Calculated properties

Task: estimate the PBEsol (partly with r2SCAN force constants) + T-matrix result for a Mo(i) center in c-boron nitride (neutral) (remark: not checked against measurements; from a small supercell, whose images affect the defect strongly).
Answer: lowest resonant phonon-scattering frequency, sharp or broad, from the scattering phase shifts 4.9 THz

Task: estimate the HSE06 on r2SCAN geometries result for an Co atom dissolved interstitially in amorphous La2Hf2O7 (charge +2, Fermi level at mid-gap, mean over cells' lowest sites) (remark: not checked against measurements; a learned potential made the glass; the glass settled further in some cells).
Answer: solution energy relative to an isolated Co atom -3.72 eV

Q: What does r²SCAN give for the S(Si)–C(i) center in diamond cubic silicon (charge +1, Cs symmetry, local vibrational mode: the highest of 2)?
A: The fraction of the mode's kinetic energy localized on the defect's C atom is 0.81, the fraction of the mode's kinetic energy localized on the defect's S atom is 0.10, the squared amplitude of the normalized mass-weighted eigenvector on a Si atom 1.88 Å from the defect C is 0.07, the squared amplitude of the normalized mass-weighted eigenvector on a Si atom 1.89 Å from the defect C is 0.02 and the angle between ⟨111⟩ and the displacement of the defect C atom is 4 deg.

Q: What does r2SCAN ΔSCF on r2SCAN+rVV10 geometries give for an N atom (bonded to 2 C and Hf, and to Zn of the surface) of intact adsorbed HfCp(NMe2)3 on (0001)-oriented wurtzite-phase ZnO, surface-hydroxylated to 5.6 bridging OH groups/nm² (coverage 0.92 per nm²) (remark: not checked against measurements; the slab has an unscreened polarization field; partly dissociated, with a bond stretched by over 18%; a bond of the surface opens)?
A: The N 1s binding-energy shift relative to gas-phase HfCp(NMe2)3 (N bonded to 2 C and Hf), averaged over 3 atoms of this kind is -1.92 eV, the N 1s ΔE_i, initial-state part, relative to N bonded to 2 C and Hf in gaseous HfCp(NMe2)3, averaged over 3 such atoms is -0.78 eV and the screening contribution to the N 1s binding-energy shift relative to N bonded to 2 C and Hf in cyclopentadienyltris(dimethylamido)hafnium vapour, averaged over 3 such atoms is -1.14 eV.

Task: estimate the GGA-PBEsol result for Ge at the (10-13)[1-210] symmetric tilt grain boundary of hcp Ru (one solute atom per 0.67 nm²) (remark: only its sign in r2SCAN was checked against measurements).
Answer: Rice-Wang strengthening energy per solute atom (positive = strengthening, negative = embrittling), solute left at its as-cleaved site -1.44 eV

Q: What does r²SCAN give for Pca2₁ HfO2 with 6.25% Sr on cation sites, compensated by vacancies on 3.12% of O sites (clamped to the polar phase's (001) plane at -2% biaxial strain, in its own lowest orientation, one quasi-random Hf30Sr2O62 cell) (remark: not checked against measurements)?
A: The shortest cell edge in the pseudocubic setting is 4.935 Å, the middle pseudocubic lattice parameter is 5.168 Å and the longest pseudocubic lattice parameter is 5.297 Å.

Q: What does GGA-PBEsol give for the band of the Si-O stretch of OH bonded to Si (mixed with the antisymmetric Si-N stretch of NH bonded to two Si; the lower in wavenumber of 2 such; 6 modes per cell) on (0001) face of beta-Si3N4 carrying 6.0 OH sites and 6.0 NH sites per nm² (1.5 nm² cell) (remark: such values missed their lab check in r2SCAN+rVV10)?
A: The harmonic freq. (intensity-weighted avg.) is 859 1/cm.

Q: What does r²SCAN give for the recoil ejection of Cu from the surface of O-modified Cu(111) (13.7 O nm⁻² added to the bare surface) (kick along the outward normal to the Cu atom, which has 4 Cu-Cu and 2 Cu-O bonds to the surface and lies 0.93 Å below the highest atom, 0.66 nm² cell at 0 K) (remark: this method missed its lab check on differences between elements' cohesive energies)?
A: The unrelaxed removal energy of neutral Cu (all atoms fixed) is 4.88 eV.

Task: estimate the harmonic transition-state theory on optB88-vdW//rev-vdW-DF2 result for the dissociation of adsorbed PH2 into adsorbed PH and H on Mo/Si-terminated tetragonal MoSi2(110) (remark: the same calculation in rev-vdW-DF2 missed its lab check on barriers; the saddle is mainly another motion than the bond's breaking).
Answer: log10 k_fwd (s⁻¹) at 200 °C 7.6, log10 k_fwd (s⁻¹) at 300 °C 8.7, log10 k_fwd (s⁻¹) at 400 °C 9.5 and log10 of the reverse rate coefficient in s⁻¹ per surface site at 300 °C, for unit coverages of the reacting species 5.1

Q: What does r2SCAN+rVV10 give for a Cu(Mg) center in CdMg3Te4 [No. 215] (an ordered alloy)?
A: The closest copper–tellurium distance, charge state +1 is 2.57 Å, the distance of the Cu atom from the lattice site, charge +1 is 0.07 Å, the closest copper–tellurium distance, charge state 0 is 2.60 Å, the distance of the Cu atom from the lattice site, charge 0 is 0.00 Å, the closest copper–tellurium distance, charge state -1 is 2.61 Å and the distance of the Cu atom from the lattice site, charge -1 is 0.01 Å.

Q: What does r²SCAN give for interstitial S in CoSi [P213] (another low site, S next to 3 Co and 2 Si, host Co displaced off the lattice sites, 0.85 Å from the nearest ideal Co site)?
A: The lowest of the three local vibrational mode energies of S (host atoms fixed) is 31 meV, the energy quantum of the second-highest of the three localised sulfur vibrations with the host held fixed is 53 meV and the vibrational quantum hν of S in a rigid host (stiffest of three modes) is 63 meV.

Task: estimate the r²SCAN result for the B(Si)–N(C) center in 3C-silicon carbide (3C polytype, charge 0, C3v symmetry).
Answer: mean B–C distance (defect B to 3 C neighbours) 1.661 Å, mean N–Si distance (defect N to 3 Si neighbours) 1.805 Å and total spin magnetic moment 0 Bohr magnetons

Q: What does PBEsol ΔSCF on r2SCAN+rVV10 geometries give for a C atom (in C8H23N4Ti; bonded to 3 H and N; one of 6 alike) of reacted Ti(NMe2)4 (split into C8H23N4Ti (on W) and H (on W)) on bare W(110) (coverage 0.88 per nm²) (remark: not checked against measurements; other products may be lower; the hole is probably overscreened in this small cell; a charge-transfer final state, so the main line may lie higher)?
A: The core-level C 1s binding-energy shift (relative to C bonded to 3 H and N in gaseous Ti(NMe2)4, a mean over 8 such atoms, after adding the adsorbate-free surface's work function) is 0.48 eV.

Task: estimate the DD-PBE0 on HSE06 geometries result for an Ag(Ga) center in wurtzite gallium(III) nitride (charge 0, spin 1, about Cs symmetry).
Answer: total spin population on the Ag atoms 0.46 electrons, total spin population on the Ga atoms 0.01 electrons and total spin population on the N atoms 1.53 electrons

Q: What does r²SCAN give for AlSc [No. 221]?
A: The a-axis length is 3.371 Å.

Q: What does r²SCAN give for an H atom (neighbours In at 2.04 Å (which has 5 O), In at 2.08 Å (4 O), In at 2.44 Å (5 O); nearest O at 2.65 and 2.69 Å) at an O vacancy holding one H (charge +1; as H on metal; the missing O was bonded to 4 In; nearest metals In at 2.2 Å, In at 2.3 Å, In at 2.3 Å, In at 2.6 Å and In at 3.9 Å) in amorphous In2O3 (remark: such values missed their lab check, which had only other elements; a learned potential made the glass)?
A: The ²H quadrupole coupling C_Q (eQV_zz/h) is -0.025 MHz and the EFG asymmetry parameter η is 0.48.